CdCu₂SiSSe₃ (No. 8), (010) slab, 8.0 Å thick film by DFT-HSE06 → γ_surf 0.45 J m-2
CdTe, Cd-site Hf (Hf_Cd), site fraction 1/16 by r²SCAN+rVV10 (remark: doubtful) → substitution energy 1.55 eV
Cr6AlP (Pm-3), Bi substituting for P, 1 in 4 by DFT-PBEsol → mean density of states in a window of roughly ±0.4 eV centred on E_F 0.733 states/eV per atom
GaIn₃As₃Sb (No. 1), Ga-site Fe (Fe_Ga), site fraction 1/4 by r²SCAN+rVV10 → M_tot per cell 4.94 Bohr magnetons, highest spin moment of any atom 3.556 Bohr magnetons
ordered Cd₀.₅Zn₀.₅Se (No. 5), Se-site Bi (Bi_Se) (next to 1 Cd and 3 Zn), site fraction 1/18 by DFT (LDA) (remark: doubtful: the moment doesn't fit the electron count, so bands are partly filled on this k-mesh) → calculated HOMO-LUMO gap 0.000 eV
BiInK₂Br₆ (No. 146) by mTASK → calculated maximum gap around the Fermi energy 2.917 eV, calculated HOMO-LUMO gap 2.917 eV
CrI3 (R-3), sheet, 2 layers by MVS → net spin moment 0.75 μB per atom
C54 TiGe₂, (001) slab, 10.9 Å thick film by DFT (LDA) → electron work function 4.32 eV
ordered Hf₃In₀.₅Al₀.₅ (No. 123), neutral Hf-site vacancy (V_Hf) (next to 8 Hf and 4 In), 32-atom supercell by r²SCAN+SOC → mean density of states in a window of roughly ±0.4 eV centred on E_F 0.873 states/eV per atom
AgAu3Sn4Sb4 (P-43m) by MACE-MPA-0 (machine-learned potential) → V/N 27.1 Å^3/atom
SnZnCa (No. 62), (001) slab, 4.0 Å thick film by DFT-PBEsol → ionisation energy 2.94 eV
CrTiHf₂C₄ (No. 12) by MACE-MPA-0 (machine-learned potential) → bulk modulus B 243 GPa
Pd₄Mo (No. 87), neutral Mo antisite on the Pd site (Mo_Pd), 30-atom supercell by DFT-r2SCAN → mean density of states in a window of roughly ±0.4 eV centred on E_F 0.771 states/eV per atom
AgAu₄La₂Ge₃ (No. 115), neutral Ag antisite on the Au site (Ag_Au) (site 3 of 3), vs. pure elements, 30 atoms/cell by r²SCAN+rVV10+SOC (remark: doubtful: it includes the strain energy of another functional's geometry) → E_form 0.74 eV
ZnAu₅Sr (No. 119) by r²SCAN+SOC → calculated band gap E_g 0.00 eV
Sn₂Te₂Se (No. 166), 2D slab, 1L by DFT-r2SCAN (remark: doubtful) → electron work function 4.85 eV